C₆H₁₄N₄O₆ (No. 14) (biaxial ε_∥ = +1.5%, (100) plane) was studied in r2SCAN+D3(BJ), where its strain energy equals 0.270 meV per atom and its half-trace of the in-plane stress tensor (compression negative) equals 0.401 GPa.